Calculated properties

α-cristobalite SiO2(101) with 2.4 OSiMe3 and 2.4 OH per nm², C atom (in C5H2F6O2; bonded to 2 C and O) of reacted hexafluoroacetylacetone (enol) (turned into C6H5F6O2 (with CH3 from the slab, on Si)), coverage 0.61 per nm² / r²SCAN+rVV10 (remark: one of several forms of this termination; other products may be lower) / length of the shortest carbon–carbon bond: 1.34 Å / length of the longest carbon–carbon bond: 1.51 Å / internuclear distance of the carbon-oxygen bond: 1.34 Å / vertical distance above the highest heavy atom of the adsorbate-free surface: 1.9 Å